## the sublimation 1/4 Cu4(C3H5O2)4(s) → CuC3H5O2(g) (C3H5O2 has SMILES CCC(=O)[O-]), molecular crystal, space group P-1, 2 formula units per primitive cell, an ordered model of a disordered crystal
rev-vdW-DF2 results
remark: this method missed its lab check on differences between like compounds; the crystal's bond lengths may be wrong, to judge by measurements; this functional's sublimation energies depend on the pseudopotentials
static energy of sublimation ΔE_sub, phonons and molecular vibrations excluded: 270.2 kJ mol⁻¹
sublimation enthalpy at 298 K from the static energy with a −2RT correction: 265.2 kJ mol⁻¹

## hydroxylated α-Al2O3(0001), with 15.3 bridging OH per nm², loss peak (mostly the O-H stretch of OH bonded to two Al; the higher in wavenumber of 2 such) in the infrared difference spectrum (after less before, reacting groups only, field normal to the surface, 20 cm-1 line width) of the step O-H* + SiMe3Cl → O-SiMe3* + HCl, 1.4 nm² cell
r2SCAN+rVV10 results
remark: such values missed their lab check in r2SCAN+rVV10; the product may have lower forms
harm. freq.: 3868 cm^-1

## reduced-density amorphous InGaZnO4 (ρ = 4.75 g cm⁻³), Ga atom (neighbours O at 1.85, 1.90, 2.03 and 2.18 Å; H at 1.55 Å; nearest metal In at 2.87 Å; 1.55 Å from the defect) at interstitial H (charge -1; as H on metal; nearest metals Ga at 1.6 Å, In at 2.6 Å, Zn at 2.7 Å, In at 3.4 Å and Ga at 3.6 Å)
r2SCAN ΔSCF results
remark: not checked against measurements; a learned potential made the glass; usually not the lowest form at this charge; without the cell's charged background, about 0.2 eV higher per unit of positive charge
Ga 2p XPS binding energy shift vs. the mean over Ga atoms in the defect-free film: -0.03 eV

## M-phase (P21/c) Hf0.5Zr0.5O2 (001) film with 6 layers of metal ions and vacuum on both sides, clean slab, biaxial strain ε = -1.5%, Hf planes alternating with Zr planes
HSE06 on r2SCAN+rVV10 geometries results
remark: not checked against measurements; the k-mesh can miss a band edge
surface ionization potential on the side where the vacuum level lies higher: 8.20 eV
ionization energy of the surface with the lower vacuum level: 8.08 eV
electron affinity (E_vac − E_C), higher-E_vac face: 3.18 eV
lower-vacuum-level-side electron affinity: 3.06 eV
computed band-gap energy (counting any surface states): 5.02 eV

## baddeleyite-type HfO2, substitutional Co impurity at the Hf site, M_tot = 2 μ_B at q = +1, M_tot = 3 μ_B at q = 0, metastable state at q = 0
r2SCAN results
remark: the same atoms are lower as another defect; the spin is unsure; a lower electronic state was found; from an extrapolated curve; such values missed their lab check
E(q = +1, R_eq of q = 0) − E(q = +1, R_eq of q = +1): 0.86 eV
S (q = +1, from the q = 0 geometry): 23

## dimerized Si(100)-(2×1), θ(H) = 1 ML, one H on every dimer atom, reaction Si-H* + SiMe3Cl → Si-SiMe3* + HCl (ligand exchange on a hydrogen-ended surface), 1.18 nm² simulation cell
transition-state theory on rev-vdW-DF2//r2SCAN+rVV10 results
remark: not checked against measurements
log rate (base 10, s⁻¹ per free site) with the gas at 1 Torr as the initial state, at 100 °C: -18.2
log rate (base 10, s⁻¹ per free site) with the gas at 1 Torr as the initial state, at 200 °C: -14.1
log rate (base 10, s⁻¹ per free site) with the gas at 1 Torr as the initial state, at 300 °C: -11.4
log rate (base 10, s⁻¹ per free site) with the gas at 1 Torr as the initial state, at 400 °C: -9.5
log k (base 10, s⁻¹) referenced to the adsorbed state, T = 100 °C: -10.4
log k (base 10, s⁻¹) referenced to the adsorbed state, T = 200 °C: -5.6

## conversion of H2O + Si(OH)3(NHSi(OH)3) to Si(OH)3(NH2) + Si(OH)4 in water, 1 M undissociated species in pure water, implicit solvent only
ωB97M-V/SMD//B3LYP-D4 results
remark: checked against only a few measurements
Δ_rG(25 °C): -41.4 kJ mol⁻¹
reaction electronic energy: -20.2 kJ mol⁻¹

## aqueous equilibrium [TiO(H2O)5]²⁺ + NO3⁻ + H⁺ ⇌ [Ti(NO3)(OH)(H2O)4]²⁺ + H2O, ligand, in any protonation state: nitrate
r2SCAN-D4/SMD//B3LYP-D4 with 12 explicit outer waters results
remark: not checked against measurements, and ωB97M-V/SMD's mean absolute error on binding constants is 1.8 log units
base-10 logarithm of the equilibrium constant at 25 °C: -3.2

## aqueous conversion of [FeCl2(OH)(H2O)]⁻ (distorted tetrahedral, quintet) to [FeCl2(OH)(H2O)2]⁻ (trigonal bipyramidal, quintet), reaction balanced with liquid water
r2SCAN-D4/SMD//B3LYP-D4 with no outer waters results
remark: not checked against measurements
standard Gibbs energy change (ΔG°, 25 °C): 2.3 kJ mol⁻¹

## bare (110) face of molybdenum, MoO2Cl2 adsorbed on a full inhibitor layer of methoxytrimethylsilane (bound by SiMe3(OMe) → SiC4H11O* + ½ H2; 2.6 per nm²), less one molecule per cell,, 1.54 nm² periodic slab model
rev-vdW-DF2//r2SCAN+rVV10 results
remark: not checked against measurements
molecular adsorption energy (negative if bound): -5.02 eV

## MoN (Pnma), dissolved Ni, rich limits set by the pure elements or spontaneous vacancies, ignoring other compounds
optB86b-vdW on r2SCAN geometries results
remark: the same calculation in r2SCAN missed its lab check; the perfect host can distort, which makes this less sure; this route is in doubt
equilibrium E_a for Mo-vacancy-assisted diffusion from the ground-state site, Mo-rich: 3.16 eV
activation energy for Mo-vacancy-mediated diffusion at equilibrium under N-rich conditions, referenced to the most stable site: 2.08 eV

## Pt (Fm-3m, no. 225), freestanding 1.81 nm (111) film, 8 monolayers
r2SCAN on rescaled PBEsol geometries results
remark: this method missed its lab check on elements' work functions
work function: 5.76 eV

## an isolated pair of neutral Cs and Os atoms, lowest electronic state found, head-on collision, by centre-of-mass energy
scalar-relativistic MP2 results
remark: not checked against measurements; less sure, as one determinant describes the pair poorly
distance of closest approach at 300 eV: 1.024 Å

## isolated system of one neutral silicon atom and one neutral manganese atom, lowest state identified, spin-unrestricted SCF
scalar-relativistic r2SCAN results
N↑ − N↓ at 1 Å separation: 3
N↑ − N↓ at 1.3 Å separation: 3
N↑ − N↓ at 1.4 Å separation: 3
N↑ − N↓ at 1.5 Å separation: 3

## (0001)-oriented β-Si3N4 with 6.0 NH2 and 6.0 NH surface species per nm², band of the antisymmetric Si-N stretch of NH bonded to two Si (one mode per cell) at the reacting site after the step N-H* + SiMe2(NMe2)2 → N-SiMe2(NMe2)* + HNMe2, slab model with a cell area of 1.5 nm²
rev-vdW-DF2 results
remark: the product may have lower forms
average length of the stretching bonds: 1.731 Å

## intermediate species in the vapor-phase ligand exchange of HfCl4 with AlH3 producing HfHCl3 and AlH2Cl, singlet state, after bond formation but before bond cleavage
ωB97X-D3(BJ) results
Al-Cl internuclear distance for the bond formed in going from reactants to products: 2.20 Å
Mayer bond order of the Al–Cl bond formed in the reaction: 0.84